Simulation summary

LiDyS2 in R-3m by r2SCAN (remark: without LO-TO splitting) → highest zone-center phonon 289 cm-1